Crystal; Functional; Remark; Rate per path of hopping along the step's foot (25 °C) [s⁻¹]; Rate per path of hopping along the step's foot (100 °C) [s⁻¹]; Rate per path of hopping along the step's foot (250 °C) [s⁻¹]; Rate per path of hopping along the step's foot (400 °C) [s⁻¹]
a single Co adatom at a close-packed step of Pt(100); transition-state theory on r2SCAN+rVV10; this method missed its lab check on barriers; 13; 2900; 1.4e+06; 4.2e+07